r²SCAN with the RPA's correction predicts that a neutral Mg vacancy in rock-salt MgS (Fm-3m) has a RPA-corrected magnesium vacancy formation energy of 6.28 eV. r²SCAN with the RPA's correction predicts that Vac_Mg× in wurtzite-derived MgGeN₂ has a RPA-corrected magnesium vacancy formation energy of 7.44 eV.